Calculated properties

Task: estimate the r2SCAN meta-GGA result for IrPtPd₂Ge₄ [Pm].
Answer: polycrystalline shear wave velocity 2.409 km/s and Debye temperature from elastic constants 318.6 K

Task: estimate the PET-MAD-S 1.6 (machine-learned potential) result for Ca₂Sc₂AlSe₆ [C2/m].
Answer: polycrystalline shear wave velocity 2.931 km/s and Debye temperature from elastic constants 333.4 K

Q: What does DFT (PBEsol) give for InGa₄AlSb₆ [Cm]?
A: The polycrystalline shear wave velocity is 2.297 km/s and the Debye temperature from elastic constants is 246.1 K.

Q: What does PET-OMat-S (machine-learned potential) give for ordered PdGeSe₀.₇₅S₀.₂₅ [P1]?
A: The polycrystalline shear wave velocity is 2.425 km/s and the Debye temperature from elastic constants is 303.7 K.